DFT results

## RuCuAl2 (space group R3m), on the lattice of AgCuAl2
OFR2 results
DOS within ~0.2 eV of EF: 0.558 states/eV per atom

## YGaSe3 (space group R3m)
rev-vdW-DF2 results
lowest zone-center optical phonon frequency (negative if imaginary): 40.03 1/cm

## Cd4 Se5 Sn1 (space group I-4)
r²SCAN+SOC results
E_f: -0.61 eV per atom

## Br5 I1 Li2 Te1 (space group Cm), uniaxial strain ε = +1% along [100]
rVV10 results
theoretical energy band gap: 1.75 eV

## Cu1 Pt1 Y2 (space group Amm2)
LDA results
DOS within ~0.2 eV of EF: 0.651 states/eV per atom
avg. Fermi velocity vF: 4.119 10⁵ m/s

## BeO (space group P42/mnm), +1% uniaxial strain along [110]
LDA results
remark: without LO-TO splitting
highest optical phonon frequency at Γ: 987 1/cm
experiment: unstrained BeO (bromellite, P63mc): highest zone-centre phonon = 1097 cm⁻¹ (Raman)

## BaCu2P2 (space group P4/nmm)
r2SCAN results
E_f: -0.58 eV per atom

## Ca1 Rh2 Si1 Zn1 (space group I4mm), at a pressure of 5 GPa
r2SCAN results
a-axis lattice constant: 4.169 Å
unit-cell parameter c: 9.517 Å
theoretical density: 6.814 g/cm3
mean nearest-neighbour distance: 2.490 Å
mean distance between the zinc site and the 5 closest atoms: 2.474 Å

## As1 Ga4 P2 Sb1 (space group P-42m)
r2SCAN results
electron effective mass m*: 0.09 mₑ

## F4 Sb1 Tl1 (space group C2)
HISS results
theoretical energy band gap: 5.89 eV

## SnS2 (space group R-3m), +0.8% biaxial strain in the (0001) plane
rev-vdW-DF2 results
E_strain: 1.207 meV atom⁻¹
average of the two in-plane principal stresses (tension taken as positive): 1.025 GPa

## CdCoNiPb (space group F-43m), on the lattice of CdRhNiPb
LAK results
DOS within ~0.2 eV of EF: 0.353 states/eV per atom
avg. Fermi velocity vF: 6.761 10⁵ m/s
spin polarization near EF: -13.70 %
highest spin moment of any atom: 1.864 μB